* W2S5 [C2/c]: r²SCAN+rVV10 volume 18.9 Å³ per atom